Task: estimate the PET-MAD-S 1.6 (machine-learned potential) result for RbMgLiTe2 (I-4m2).
Answer: formation energy from the elements -1.26 eV per atom